DFT results

Task: estimate the LAK on r2SCAN geometries result for a Ga atom (bonded to 4 O; 3.81 Å from the defect) at interstitial H (charge +1; as a hydroxyl; nearest metals Zn at 2.5 Å, Ga at 2.5 Å, Zn at 2.5 Å, Ga at 2.7 Å and Zn at 3.0 Å) in low-density amorphous structure of InGaZnO4 at 5.53 grams per cubic centimetre (remark: such values missed their lab check; a learned potential made the glass).
Answer: ⁷¹Ga quadrupolar coupling constant C_Q -11.8 MHz